Formula & System & Method & Remark & Pristine-wall migration barrier for the same area of wall [eV] \\
\hline
Y impurity replacing Hf at the 180° DW on (010) in the polar o-phase (Pca2_1) of HfO2 & defect at (0, 0, 0) of the nonpolar prototype cell, charge state -1, one per 53 Å² of a Pbca-type wall that reverses the tetragonal pattern, keeps polar-layer registry and moves with O crossing the cation plane & r2SCAN on r2SCAN+rVV10 geometries & not checked against measurements & 0.856 \\